Ruddlesden-Popper barium orthoplumbate; DD-RSH-CAM with spin-orbit coupling; theoretical smallest vertical gap relative to the band gap E_g, both from DD-RSH-CAM: 0.79 eV
GeHf₂Te₂ (No. 164); r2SCAN+rVV10; magnetic moment: 0.00 μ_B/atom
H₃RhY (No. 221); DFT (r2SCAN); formation energy: -0.63 eV atom⁻¹
barium tellurite (BaTeO₃) (No. 160); hybrid DFT (HSE06); formation energy: -1.84 eV atom⁻¹
CuAu-ordered copper indium sulfide; r2SCAN, of the electrons alone; refr. index: 3.010; n_max − n_min: 0.136 [measured: CuInS2 (I-42d): size of the birefringence 0.0082 (ne < no); CuInS2 (chalcopyrite, I-42d): refractive index 2.6]
EuCl9 (R-3); r2SCAN+rVV10 (remark: the magnetic order is undecided); site magnetic moment (max.): 6.25 μB; net magnetization: 0.25 T; magnetic energy difference ΔE = E_other − E_FM (lowest-energy other order): 0.0 meV per magnetic atom
AlBe₂Pd₂Sc (No. 65); DFT (r2SCAN); magnetic moment: 0.00 μ_B/atom
fcc HMo; anisotropic Eliashberg theory in PBEsol; anisotropic Eliashberg T_c: 10.1 K
C₂NbZr (No. 166); DFT-PBEsol; crystal density: 7.33 g/cm^3; density of states at the Fermi energy: 0.31 per eV per atom
Hf2GeP (P63/mmc); DFT (r2SCAN); crystal density: 10.04 g/cm^3; ΔE vs. competing phases: 21 meV per atom; crystal binding energy relative to isolated atoms: 6.04 eV atom⁻¹; density of states at the Fermi energy: 0.56 per eV per atom
lanthanum oxyselenide (La₂O₂Se) (No. 164); DFT-PBEsol; average phonon linewidth-to-frequency ratio at 300 K from the Boltzmann transport equation with PBEsol: 1.7 %; PBEsol lattice thermal conductivity along the least conductive direction at 300 K: 8.94 W m-1 K-1; κ_L,max/κ_L,min (PBEsol, 300 K): 1.2; largest eigenvalue of the κ_l tensor at 300 K (Peierls–Boltzmann equation, DFT-PBEsol): 10.92 W m-1 K-1; thermal-conductivity-weighted median phonon mean free path Λ_50 at 300 K (Boltzmann transport, PBEsol): 42.8 nm; average lattice thermal conductivity of the isotopically pure crystal at 300 K (BTE, PBEsol): 10.43 W m-1 K-1
SrBr2 (Pnma); Boltzmann equation in r2SCAN+rVV10; orientation-averaged phonon thermal conductivity at 300 K from r²SCAN Boltzmann transport calculations: 1.57 W m-1 K-1
P₃Pd₉Sn₂Sr (No. 194); DFT (r2SCAN); crystal density: 8.27 g/cm^3; crystal binding energy relative to isolated atoms: 4.32 eV atom⁻¹; density of states at the Fermi energy: 0.588 per eV per atom
OsRe₃ (No. 194); DFT (r2SCAN); magnetic moment: 0.00 μ_B/atom
BiI₂Sb (No. 12); r2SCAN+D4; smallest energy separation to the next band among states near the valence band maximum: 0.05 eV; m_h* along the lightest direction: 0.48 m₀; hole effective mass in the heaviest direction: 8.19 m₀; separation ΔE between the top valence band and the next lower band at the hole band edge: 0.11 eV
YZnGa (P63mc); DFT-PBEsol; square-wire resistivity ρ (w = 8 nm, T = 300 K): 40.3 uOhm cm